Pt, (001) surface plane, thickness t = 17.6 Å by RPBE => density of states within about 0.2 eV of the Fermi level 1.845 states/eV per atom
monoclinic Ag$_2$CuSn in P2$_1$/m, (010) surface plane, thickness t = 9.1 Å by optB86b-vdW => density of states within about 0.2 eV of the Fermi level 0.258 states/eV per atom
CaF2-type CoSi$_2$ by optB86b-vdW => density of states within about 0.2 eV of the Fermi level 0.342 states/eV per atom, mean Fermi velocity 7.528 10⁵ m/s
InP, slab cut parallel to the (110) plane, slab thickness of about 8 Å by DFT (PBE) => density of states within about 0.2 eV of the Fermi level 0.332 states/eV per atom